{"formula": "La1 Rh1 Sn1", "sg": "P-62m", "case": "at the r2SCAN equilibrium geometry", "xc": "LAK + Boltzmann transport with a constant mean free path", "remark": "the same calculation in r2SCAN missed its lab check", "ordinary weak-field Hall coefficient at 295 K (negative if electron-like) (field along a) [×10⁻¹⁰ m³/C]": -0.331, "ordinary weak-field Hall coefficient at 295 K (negative if electron-like) (field along c) [×10⁻¹⁰ m³/C]": 6.08, "ordinary weak-field Hall coefficient at 295 K (negative if electron-like) (averaged over directions) [×10⁻¹⁰ m³/C]": 1.81}
{"formula": "Cu2 Te2 Tl1", "sg": "I4/mmm", "case": "at the r2SCAN equilibrium geometry", "xc": "LAK + Boltzmann transport with a constant relaxation time", "remark": "the same calculation in r2SCAN missed its lab check on Hall coefficients for a constant mean free path; the mean Hall coefficient's sign depends on the scattering that is assumed; so anisotropic that a polycrystal's value can lie far from the mean", "ordinary weak-field Hall coefficient at 295 K (negative if electron-like) (field along a) [×10⁻¹⁰ m³/C]": -3.03, "ordinary weak-field Hall coefficient at 295 K (negative if electron-like) (field along c) [×10⁻¹⁰ m³/C]": 2.61, "ordinary weak-field Hall coefficient at 295 K (negative if electron-like) (averaged over directions) [×10⁻¹⁰ m³/C]": -1.15}
{"formula": "Ge1 Ir1 Y1", "sg": "Pnma", "case": "r2SCAN-relaxed structure, b < a < c", "xc": "r2SCAN with spin–orbit coupling + Boltzmann transport with a constant mean free path", "remark": "the same calculation in r2SCAN missed its lab check; the mean Hall coefficient's sign depends on the scattering that is assumed", "ordinary weak-field Hall coefficient at 295 K (negative if electron-like) (field along a) [×10⁻¹⁰ m³/C]": 5.47, "ordinary weak-field Hall coefficient at 295 K (negative if electron-like) (field along b) [×10⁻¹⁰ m³/C]": 3.08, "ordinary weak-field Hall coefficient at 295 K (negative if electron-like) (field along c) [×10⁻¹⁰ m³/C]": -10.4, "ordinary weak-field Hall coefficient at 295 K (negative if electron-like) (averaged over directions) [×10⁻¹⁰ m³/C]": -0.614}
{"formula": "La4As3", "sg": "I-43d", "case": "r2SCAN structure", "xc": "r2SCAN with spin–orbit coupling + Boltzmann transport with a constant mean free path", "remark": "the same calculation in r2SCAN missed its lab check; without dispersion, so weakly bound layers or chains may lie too far apart; the mean Hall coefficient's sign depends on the scattering that is assumed", "ordinary weak-field Hall coefficient at 295 K (negative if electron-like) [×10⁻¹⁰ m³/C]": -1.09}
{"formula": "Ga1 Li2", "sg": "Cmcm", "case": "at the r2SCAN equilibrium geometry, lattice constants ordered c < a < b", "xc": "HSE06 + Boltzmann transport with a constant mean free path", "remark": "the same calculation in r2SCAN missed its lab check; a component's sign depends on the scattering that is assumed", "ordinary weak-field Hall coefficient at 295 K (negative if electron-like) (field along a) [×10⁻¹⁰ m³/C]": 3.06, "ordinary weak-field Hall coefficient at 295 K (negative if electron-like) (field along b) [×10⁻¹⁰ m³/C]": 1.12, "ordinary weak-field Hall coefficient at 295 K (negative if electron-like) (field along c) [×10⁻¹⁰ m³/C]": -0.216, "ordinary weak-field Hall coefficient at 295 K (negative if electron-like) (averaged over directions) [×10⁻¹⁰ m³/C]": 1.32}
{"formula": "Ga1 Y1 Zn1", "sg": "P6₃/mmc", "case": "at the r2SCAN equilibrium geometry", "xc": "LAK + Boltzmann transport with a constant mean free path", "remark": "the same calculation in r2SCAN missed its lab check; a component's sign depends on the scattering that is assumed", "ordinary weak-field Hall coefficient at 295 K (negative if electron-like) (field along a) [×10⁻¹⁰ m³/C]": 0.942, "ordinary weak-field Hall coefficient at 295 K (negative if electron-like) (field along c) [×10⁻¹⁰ m³/C]": -1.11, "ordinary weak-field Hall coefficient at 295 K (negative if electron-like) (averaged over directions) [×10⁻¹⁰ m³/C]": 0.257}
{"formula": "Cd2 La1 Pd1", "sg": "Cmcm", "case": "r2SCAN cell and atomic positions, with b > c > a", "xc": "PBEsol + Boltzmann transport with a constant relaxation time", "remark": "the same calculation in r2SCAN missed its lab check on Hall coefficients for a constant mean free path; a component's sign depends on the scattering that is assumed; so anisotropic that a polycrystal's value can lie far from the mean", "ordinary weak-field Hall coefficient at 295 K (negative if electron-like) (field along a) [×10⁻¹⁰ m³/C]": -0.168, "ordinary weak-field Hall coefficient at 295 K (negative if electron-like) (field along b) [×10⁻¹⁰ m³/C]": 1.51, "ordinary weak-field Hall coefficient at 295 K (negative if electron-like) (field along c) [×10⁻¹⁰ m³/C]": 2.15, "ordinary weak-field Hall coefficient at 295 K (negative if electron-like) (averaged over directions) [×10⁻¹⁰ m³/C]": 1.17}
{"formula": "fluorite-type LaH₂", "sg": "Fm-3m", "case": "at the r2SCAN equilibrium geometry", "xc": "HSE06 + Boltzmann transport with a constant relaxation time", "remark": "the same calculation in r2SCAN missed its lab check on Hall coefficients for a constant mean free path", "ordinary weak-field Hall coefficient at 295 K (negative if electron-like) [×10⁻¹⁰ m³/C]": -0.743}
{"formula": "Al8Mo3", "sg": "C2/m", "case": "r2SCAN structure, axes b < a < c", "xc": "r2SCAN with spin–orbit coupling + Boltzmann transport with a constant relaxation time", "remark": "the same calculation in r2SCAN missed its lab check on Hall coefficients for a constant mean free path; its Fermi surface is small, so slight doping could change this greatly; it has a gap, or nearly one, in some functional, so may be no metal; a component's sign depends on the scattering that is assumed", "ordinary weak-field Hall coefficient at 295 K (negative if electron-like) (averaged over directions) [×10⁻¹⁰ m³/C]": -710}
{"formula": "Ba1 Pt1 Sb1", "sg": "P-6m2", "case": "at the r2SCAN equilibrium geometry", "xc": "r2SCAN + Boltzmann transport with a constant relaxation time", "remark": "this method missed its lab check on Hall coefficients for a constant mean free path; without dispersion, so weakly bound layers or chains may lie too far apart; so anisotropic that a polycrystal's value can lie far from the mean", "ordinary weak-field Hall coefficient at 295 K (negative if electron-like) (field along a) [×10⁻¹⁰ m³/C]": 3.59, "ordinary weak-field Hall coefficient at 295 K (negative if electron-like) (field along c) [×10⁻¹⁰ m³/C]": 6.78, "ordinary weak-field Hall coefficient at 295 K (negative if electron-like) (averaged over directions) [×10⁻¹⁰ m³/C]": 4.65}
{"formula": "Br1 C1 Y1", "sg": "C2/m", "case": "r2SCAN-relaxed structure, b < a < c", "xc": "r2SCAN + Boltzmann transport with a constant relaxation time", "remark": "this method missed its lab check on Hall coefficients for a constant mean free path; without dispersion, so weakly bound layers or chains may lie too far apart; so anisotropic that a polycrystal's value can lie far from the mean; numerically unsure, as it hardly conducts in one direction", "ordinary weak-field Hall coefficient at 295 K (negative if electron-like) (averaged over directions) [×10⁻¹⁰ m³/C]": -1.87}
{"formula": "PtTl2", "sg": "I4/mcm", "case": "r2SCAN structure", "xc": "PBEsol + Boltzmann transport with a constant mean free path", "remark": "the same calculation in r2SCAN missed its lab check; a component's sign depends on the scattering that is assumed", "ordinary weak-field Hall coefficient at 295 K (negative if electron-like) (field along a) [×10⁻¹⁰ m³/C]": -2.68, "ordinary weak-field Hall coefficient at 295 K (negative if electron-like) (field along c) [×10⁻¹⁰ m³/C]": -5.77, "ordinary weak-field Hall coefficient at 295 K (negative if electron-like) (averaged over directions) [×10⁻¹⁰ m³/C]": -3.71}
{"formula": "Rh1 Ta1 Te4", "sg": "Pmn2₁", "case": "structure optimized with r2SCAN, axes chosen so that c > b > a", "xc": "HSE06 + Boltzmann transport with a constant mean free path", "remark": "the same calculation in r2SCAN missed its lab check; without dispersion, so weakly bound layers or chains may lie too far apart; its Fermi surface is small, so slight doping could change this greatly; this method found a gap on its coarse mesh, which may be false; so anisotropic that a polycrystal's value can lie far from the mean", "ordinary weak-field Hall coefficient at 295 K (negative if electron-like) (field along a) [×10⁻¹⁰ m³/C]": 568, "ordinary weak-field Hall coefficient at 295 K (negative if electron-like) (field along b) [×10⁻¹⁰ m³/C]": 89.8, "ordinary weak-field Hall coefficient at 295 K (negative if electron-like) (field along c) [×10⁻¹⁰ m³/C]": -76.8, "ordinary weak-field Hall coefficient at 295 K (negative if electron-like) (averaged over directions) [×10⁻¹⁰ m³/C]": 194}
{"formula": "SrPdCd2", "sg": "Cmcm", "case": "r2SCAN structure, axes a < c < b", "xc": "r2SCAN + Boltzmann transport with a constant mean free path", "remark": "this method missed its lab check; the mean Hall coefficient's sign depends on the scattering that is assumed; the bands' parts of the mean Hall coefficient nearly cancel, so unequal scattering could change even its sign; so anisotropic that a polycrystal's value can lie far from the mean", "ordinary weak-field Hall coefficient at 295 K (negative if electron-like) (field along a) [×10⁻¹⁰ m³/C]": -0.824, "ordinary weak-field Hall coefficient at 295 K (negative if electron-like) (field along b) [×10⁻¹⁰ m³/C]": -0.647, "ordinary weak-field Hall coefficient at 295 K (negative if electron-like) (field along c) [×10⁻¹⁰ m³/C]": 1.20, "ordinary weak-field Hall coefficient at 295 K (negative if electron-like) (averaged over directions) [×10⁻¹⁰ m³/C]": -0.090}
{"formula": "Au3 In2", "sg": "P-3m1", "case": "at the r2SCAN equilibrium geometry", "xc": "HSE06 + Boltzmann transport with a constant relaxation time", "remark": "the same calculation in r2SCAN missed its lab check on Hall coefficients for a constant mean free path; the lattice has imaginary phonons at 295 K in one or more functionals", "ordinary weak-field Hall coefficient at 295 K (negative if electron-like) (field along a) [×10⁻¹⁰ m³/C]": 1.08, "ordinary weak-field Hall coefficient at 295 K (negative if electron-like) (field along c) [×10⁻¹⁰ m³/C]": 1.18, "ordinary weak-field Hall coefficient at 295 K (negative if electron-like) (averaged over directions) [×10⁻¹⁰ m³/C]": 1.12}
{"formula": "L12 ScRh₃", "xc": "RPBE + Boltzmann transport with electron-phonon scattering", "remark": "the same calculation in r2SCAN missed its lab check on Hall coefficients for a constant mean free path", "ordinary weak-field Hall coefficient at 295 K (negative if electron-like) [×10⁻¹⁰ m³/C]": 2.23, "phonon-limited Hall mobility at 295 K [cm²/(V s)]": 14}